Simulation summary

When monoclinic Al3GaIn4Sb8 (space group Cm) is calculated with rev-vdW-DF2 (remark: doubtful: it includes the strain energy of another functional's geometry), the formation energy is -0.1 eV/atom. When CoAl5 (space group P-3m1) is calculated with PET-OMat-S (machine-learned potential), the formation energy is -0.1 eV/atom. We ran DFT (r2SCAN) on orthorhombic GaIn4P4Sb (space group Imm2) and found that its formation energy is -0.3 eV/atom. When orthorhombic CuPtCeLaMg4 (space group Amm2) is calculated with DFT (LDA), the formation energy is -0.4 eV/atom. We ran PET-OMat-S (machine-learned potential) on monoclinic Lu4As2SbBi (space group P2/m) and found that its formation energy is -1.1 eV/atom. When trigonal Sn2Sc6O (space group P-3m1) is calculated with MACE-MPA-0 (machine-learned potential), the formation energy is -1.1 eV/atom. When monoclinic VZr2S4Te2 (space group Cm) is calculated with HSE06+D3(BJ) (remark: doubtful: it includes the strain energy of another functional's geometry), the formation energy is -1.3 eV/atom. When Ba2LaRh (space group P4/nmm) is calculated with DFT (PBEsol), the formation energy is -0.3 eV/atom.